DFT results

tetragonal Hf2Nb2In in P4/nmm by linear response in r2SCAN -> electron-phonon coupling constant λ (r2SCAN) 1.04
hexagonal ZrMoGeC in P-6m2 by linear response in r2SCAN -> electron-phonon coupling constant λ (r2SCAN) 0.57
hexagonal Tm5Pb3Ge in P63/mcm by linear response in r2SCAN -> electron-phonon coupling constant λ (r2SCAN) 0.45
rhombohedral Ti3Nb9AlSb3 in R3 by linear response in r2SCAN -> electron-phonon coupling constant λ (r2SCAN) 1.23